Calculated properties

NbPd2Te3 in P2_1/m, (10-1) facet; DFT (r2SCAN); *SH adsorption energy ΔE from r2SCAN 0.61 eV